Calculated properties

We ran HSE06 on r²SCAN+rVV10 geometries on perovskite-type CaTiO3 in which zirconium replaces 7 of the titanium atoms in 8 formula units (single quasirandom configuration, fully relaxed at zero pressure) (remark: not checked against measurements) and found that its total energy minus the combined energy of 0.125 CaTiO3 and 0.875 CaZrO3, each in the perovskite structure is 40.0 meV per formula unit.